Calculated properties

Formula, Case, Theory, Remark, Average bond length for the stretching mode [Å]
amorphous SiO2 surface carrying 4.1 × 10¹⁴ OH/cm², "band of the C-C stretch of CH3 bonded to C (mixed with the N-C stretch of CH3 bonded to N; one mode per cell) at the reacting site after the step O-H* + Hf(NEtMe)4 → O-Hf(NEtMe)3* + HNEtMe, in-plane cell area of 1.5 nm²", rev-vdW-DF2, "one small patch, and a learned potential made the glass; the product may have lower forms", 1.523
clean Si(111)-2×2 with adatoms, "band of the Si-B stretch of BH2 bonded to Si (mixed with the motion of the slab's own bonds; one mode per cell) at the reacting site after the step BH3(g) → BH2* + H* (at an adatom and the nearest rest atom (bare Si and bare Si)), in-plane cell area of 1.5 nm²", rev-vdW-DF2, the product may have lower forms, 1.981